Computed values

Calculations on an In atom (bonded to 5 O; 2.58 Å from the defect) at interstitial H (charge -1; as a hydroxyl; nearest metals Zn at 2.4 Å, In at 2.6 Å, In at 2.6 Å, In at 2.9 Å and Zn at 3.2 Å) in low-density a-InGaZnO4 (ρ = 4.75 g/cm³) with DFT-r2SCAN (remark: such values missed their lab check, which had only other elements; a learned potential made the glass; it may ionize in a larger cell; metals trap two of the electrons, and in HSE06 such forms are almost never as stable as charge +1) yield a quadrupole coupling C_Q of ¹¹⁵In of -167 MHz and a field-gradient asymmetry η of 0.84.